DFT results

formula & space group & method & enthalpy of mixing ΔH$_{mix}$ from the Pbcn end members Y$_2$O$_3$ and Y$_2$S$_3$ [meV atom⁻¹] \\
\hline
Y$_4$S$_3$O$_3$ & Pnc2 & r2SCAN & 155.9 \\